Within PBEsol + Landauer transport, Ta at the symmetric (11$\bar{2}$4)[1$\bar{1}$00] tilt GB in Ru (hcp) (Ru-site substitution, solute areal density 1.55 nm⁻²) (remark: the same calculation in r2SCAN missed its lab check on pure metals' clean boundaries; may not be converged) is found to have a solute-induced increase in specific grain boundary resistance of -0.008 fΩ m², an areal resistance of 0.734 fΩ m², an average electron reflection coefficient of 56.3 % and a specific Landauer conductance (per unit area) of 0.7671 ×10¹⁵ S/m².

O at the Σ7 (321)[-111] symmetric tilt grain boundary in bcc Mo (interstitial, 2.69 solute atoms per nm²) was studied in LAK + Landauer transport (remark: the same calculation in r2SCAN missed its lab check on pure metals' clean boundaries; may not be converged), where its solute-induced increase in specific grain boundary resistance equals 0.159 fΩ m², its areal resistance equals 0.961 fΩ m², its average electron reflection coefficient equals 52.4 % and its specific Landauer conductance (per unit area) equals 0.5452 ×10¹⁵ S/m².

Within r2SCAN + Landauer transport, B at the Σ5 [001] symmetric tilt grain boundary with (210) boundary plane in fcc Rh (interstitial solute, 1.24×10¹⁴ atoms/cm²) (remark: this method missed its lab check on pure metals' clean boundaries; may not be converged) is found to have a solute-induced increase in specific grain boundary resistance of 0.012 fΩ m², an areal resistance of 0.321 fΩ m², an average electron reflection coefficient of 43.0 % and a specific Landauer conductance (per unit area) of 1.341 ×10¹⁵ S/m².

the Σ5 (310)[001] symmetric tilt GB in CsCl-type NiAl with Mg on Ni sites (solute concentration per unit boundary area: 1.29 nm⁻²) was studied in PBEsol + Landauer transport (remark: the same calculation in r2SCAN missed its lab check on pure metals' clean boundaries; may not be converged), where its solute-induced increase in specific grain boundary resistance equals 0.083 fΩ m², its areal resistance equals 0.639 fΩ m², its average electron reflection coefficient equals 39.1 % and its specific Landauer conductance (per unit area) equals 0.6126 ×10¹⁵ S/m².

Within r2SCAN + Landauer transport, Ag solute at the Σ9 (221)[1$\bar{1}$0] STGB in fcc Cu (Cu-site substitution, solute areal density 2.61 nm⁻²) (remark: this method missed its lab check on pure metals' clean boundaries) is found to have a solute-induced increase in specific grain boundary resistance of 0.012 fΩ m², an areal resistance of 0.260 fΩ m², an average electron reflection coefficient of 22.9 % and a specific Landauer conductance (per unit area) of 0.8796 ×10¹⁵ S/m².

Zn at the Σ5 [001] symmetric tilt grain boundary with (210) boundary plane in fcc Ir (Ir-site substitution, solute areal density 3.03 nm⁻²) was studied in r2SCAN + Landauer transport (remark: this method missed its lab check on pure metals' clean boundaries; may not be converged), where its solute-induced increase in specific grain boundary resistance equals 0.321 fΩ m², its areal resistance equals 0.777 fΩ m², its average electron reflection coefficient equals 61.4 % and its specific Landauer conductance (per unit area) equals 0.7906 ×10¹⁵ S/m².